First-principles data

When the band of the O-H stretch of OH bonded to Hf (the highest in wavenumber of 3 such; one mode per cell) at the reacting site before the step Hf-O-H* + TiCl4 → Hf-O-TiCl3* + HCl (earlier: HfCl4 binds at O-H and loses Cl as HCl, then H2O replaces the grafted group's Cl with OH, releasing HCl (three times)) on α-cristobalite SiO2(101) with 4.9 single silanols per nm² (1.6 nm² cell) is calculated with r2SCAN+rVV10 (remark: such values missed their lab check in r2SCAN+rVV10), the harm. freq. is 3928 1/cm, the anharmonicity-corrected wavenumber (Morse model) is 3743 1/cm and the vibrational wavenumber in the harmonic approximation with hydrogen exchanged for deuterium is 2864 1/cm.